Computed values

Q: What does r2SCAN+rVV10 give for Gd-substituted polar orthorhombic Hf₀.₅Zr₀.₅O₂ with Gd on 12.5% of cation sites and 3.12% of the O sites vacant to compensate it (in-plane lattice fixed to the polar phase's (001) plane at 0% biaxial strain, most stable orientation of this phase, one Hf₁₄Zr₁₄Gd₄O₆₂ special quasirandom structure)?
A: The cell volume per cation is 34.42 Å³ and the mean in-plane stress (tensile positive) is 0.0 GPa.

Task: estimate the r2SCAN+rVV10 result for Al/V co-substituted Pca2₁ HfO₂ (Al on 6.25% of cation sites, V on 6.25% of cation sites) (stress-free, single Hf₂₈Al₂V₂O₆₄ special quasirandom structure, lowest-barrier path found without constraints for polarization reversal in 32 formula units).
Answer: volume per cation at the transition state 33.32 Å³ and calculated band-gap energy (at the transition state) 2.50 eV

Task: estimate the r2SCAN+rVV10 result for Y-doped layered hexagonal AlN (8.33% of cation sites, layers held flat) (on a wurtzite-phase (0001) template at +3% epitaxial strain, single quasirandom Al₄₄Y₄N₄₈ supercell).
Answer: cell volume per cation 20.07 Å³, axial ratio c/a 1.336 and mean in-plane stress (tensile positive) -12.3 GPa

Q: What does r2SCAN+rVV10 give for polar orthorhombic (Pca21) HfO2 with Y on 12.5% of the cation sites and compensating vacancies on 3.12% of the O sites ((001) film at -2% biaxial strain, one quasi-random Hf28Y4O62 cell)?
A: The cell volume per cation is 32.97 Å³, the ⟨δ_polar⟩ of the anions from fluorite sites is 0.244 Å and the mean in-plane stress (tensile positive) is -9.4 GPa.